Computed values

trigonal W2RuNi2Si4 (P3m1), (11-20) surface, t_film = 3.9 Å | r²SCAN+rVV10 | work function Φ 4.72 eV
monoclinic Nb2PtSi2 (C2/m), neutral O interstitial (O_i), 30-site supercell | r²SCAN+rVV10 (remark: doubtful: the average over energy may be far from the value at the Fermi level itself, and can even change the other way) | DOS within ~0.4 eV of E_F 0.410 states/eV per atom
hexagonal BiSF (P63mc), (11-20) surface, t_film = 6.0 Å | hybrid DFT (HSE06) | ionisation energy 6.37 eV
MgTaN2 (I41/amd), (101) surface, 3.8 Å film | HSEsol+SOC | calculated VBM–CBM gap 0.83 eV
monoclinic In4S2Se3Te (Pm), 2D slab, 1L | r²SCAN+D4 | cleavage energy E_cl 0.22 J/m2
trigonal HgGeSe (P3m1), (11-20) surface, t_film = 9.8 Å | DFT (r2SCAN) (remark: doubtful: it includes the strain energy of another functional's geometry) | γ_surf 0.11 J/m2
MgCdSTe (Pmm2), Sb substituting for Te, 1 in 8 | CAM-B3LYP | calculated energy separation between the highest filled and lowest empty states 3.362 eV | total spin magnetic moment of the cell 1 μB | largest on-site spin moment 0.403 μB
orthorhombic Cd3ZnSTeSe2 (Amm2) | BEEF-vdW | V/N 29.5 Å³ per atom
orthorhombic Zr6O11 (Pmm2), Zr-site Nb (Nb_Zr) (site 3 of 6), x_Nb = 16.7% | PBEsol+DMFT | long-time d-shell moment in the paramagnet (maximum over sites) 0.899 μB | largest unscreened (instantaneous) d-shell local moment 1.492 μB
rhombohedral NaGdSe2 (R-3m), (11-20) surface, t_film = 4.1 Å | DFT (PBEsol) | ionisation energy 5.37 eV
Pd4Au4Ag, (100) film, about 8 Å thick (on the ordered crystal's own axes), with Ni for the outermost Au | DFT (r2SCAN) | DOS within ~0.2 eV of E_F 0.733 states/eV per atom | spin polarisation in the vicinity of the Fermi level -63.93 % | largest on-site spin moment 1.198 μB
YFBr2, 2D slab | HSE12s | ionisation energy 8.43 eV
tetragonal CsK2CoO2 (I4/mmm), Cs-site Ba (Ba_Cs), 1 of 5 replaced | DFT (PBEsol) (remark: doubtful) | total spin magnetic moment of the cell 9 μB
monoclinic Mg2MnSe3 (Cm), neutral Mn vacancy (V_Mn), supercell size: 30 atoms, reference: pure elements | PET-OMat-S (machine-learned potential) (remark: not the ground state) | E_f 2.42 eV
Au3InGaSb, slab model of the (100) surface, ca. 8 Å thick, in the ordered crystal's own setting | DFT (r2SCAN) | DOS within ~0.2 eV of E_F 0.450 states/eV per atom
cubic MgO (Fm-3m), Mg-site Nb (Nb_Mg), x_Nb = 3.7% | AM05 | total spin magnetic moment of the cell 3 μB | largest on-site spin moment 2.202 μB
tetragonal Sr2MnO3F (P4/nmm) | r²SCAN+SOC (remark: not the ground state) | DOS within ~0.4 eV of E_F 0.139 states/eV per atom | largest on-site spin moment 3.611 μB | largest single-atom μ_orb (magnitude) 0.022 μB
rhombohedral InAlAsSb (R3m), (11-20) surface, t_film = 8.6 Å | HISS (remark: doubtful: it includes the strain energy of another functional's geometry) | γ_surf 0.55 J/m2
rhombohedral CaCu3Se3 (R-3), Ca-site Mg (Mg_Ca), 1 of 4 replaced | vdW-DF2 (remark: doubtful: it includes the strain energy of another functional's geometry) | substitution energy E_sub 2.00 eV
rhombohedral Cr3GaN (R-3m), Ga-site Si (Si_Ga), 1 of 7 replaced | mBEEF (remark: doubtful: it includes the strain energy of another functional's geometry) | substitution energy E_sub 0.02 eV
Y2CoAl4Ge2, slab model of the (001) surface, ca. 10 Å thick, in the ordered crystal's own setting, outermost Y sites occupied by La | DFT (LDA) | work function Φ 2.60 eV
monoclinic KYSiS4 (P21), Y-site Ba (Ba_Y), 1 of 4 replaced | PET-OMat-S (machine-learned potential) | substitution energy E_sub 1.67 eV
triclinic In3AlAs2Sb2 (P1), neutral As vacancy (V_As) (next to 2 Al and 2 In), 32-site supercell | DFT (PBEsol) | calculated energy separation between the highest filled and lowest empty states 0.000 eV
tetragonal Rh8Al (I4/mmm), (110) surface, t_film = 22.7 Å | vdW-DF2 | work function Φ 5.38 eV